TPSS run on SnWO5 (space group I4mm, #107) (remark: doubtful: it includes the strain energy of another functional's geometry) finished: heat of formation = -1.71 eV atom⁻¹
LDA run on CoAuSn8 (space group C222, #21) finished: heat of formation = -0.13 eV atom⁻¹
r2SCAN run on MgB2SnO6 (space group R-3, #148) (remark: doubtful: it includes the strain energy of another functional's geometry) finished: heat of formation = -2.57 eV atom⁻¹
r2SCAN run on Hf4TiCN4 (space group R3m, #160) (remark: doubtful: it includes the strain energy of another functional's geometry) finished: heat of formation = -1.83 eV atom⁻¹
PBE run on Li4SrN2 (space group I41/amd) (remark: doubtful: it includes the strain energy of another functional's geometry) finished: heat of formation = -0.46 eV atom⁻¹
PET-MAD-S 1.6 (machine-learned potential) run on Cu2AuBi (space group F-43m, #216) finished: heat of formation = 0.31 eV atom⁻¹
r2SCAN run on Ba3CaSb2O (space group P4/mmm, #123) (remark: doubtful: it includes the strain energy of another functional's geometry) finished: heat of formation = -1.36 eV atom⁻¹
MACE-MPA-0 (machine-learned potential) run on InGaTe3 (space group P63/mmc, #194) finished: heat of formation = -0.14 eV atom⁻¹